We ran MACE-MPA-0 (machine-learned potential) on orthorhombic CrFePtNi in Pmm2, No. 25 (+1.5% biaxial strain in the (100) plane) and found that its strain energy is 5.764 meV/atom and its mean biaxial stress (tension positive) is 4.732 GPa.

When tetragonal HfTiO<sub>4</sub> in P-42<sub>1</sub>m, No. 113 (+4.5% shear strain between [100] and [001]) is calculated with SevenNet-l3i5 (machine-learned potential), the strain energy is 7.157 meV/atom and the σ<sub>shear</sub> is 4.367 GPa.

We ran PET-MAD-S 1.6 (machine-learned potential) on monoclinic Zn<sub>2</sub>GeSiN<sub>4</sub> in Pc, No. 7 (+2.4% uniaxial strain along [001], other dimensions held) and found that its strain energy is 6.540 meV/atom and its tension-positive uniaxial stress is 8.019 GPa.

We ran MACE-MPA-0 (machine-learned potential) on monoclinic Ti<sub>8</sub>Si<sub>5</sub>Ge<sub>3</sub> in Pm, No. 6 (+1% uniaxial strain along [010]) and found that its strain energy is 0.528 meV/atom and its tension-positive uniaxial stress is 1.111 GPa.